## WMoTe4 in Pmma, neutral Mo interstitial, 24-atom cell
rev-vdW-DF2 results
max. displacement of host atoms: 0.475 Å

## SiO2 in C2, neutral Si interstitial, 24-atom supercell
GGA-PBEsol results
max. displacement of host atoms: 1.496 Å

## Si2CGe in Pm, neutral Ge vacancy (site 1 of 2), 32-atom cell
GGA-PBEsol results
max. displacement of host atoms: 0.541 Å

## La5Sb3 in P6_3/mcm, neutral H interstitial, 32-atom supercell
GGA-PBEsol results
max. displacement of host atoms: 0.026 Å

## Sr3Ga3Si2TaO14 in P321, neutral Sr interstitial, 46-atom supercell
GGA-PBEsol results
max. displacement of host atoms: 1.999 Å

## Cd3Zn3S2Te4 in P3m1, neutral S interstitial, 36-atom cell
GGA-PBEsol results
max. displacement of host atoms: 1.069 Å

## zinc-blende InSb in F-43m, neutral H interstitial, 32-atom supercell
DFT-LDA results
max. displacement of host atoms: 0.520 Å

## Li2Si in R-3m, neutral vacancy on the Si sublattice, 24-atom supercell
GGA-PBEsol results
max. displacement of host atoms: 0.585 Å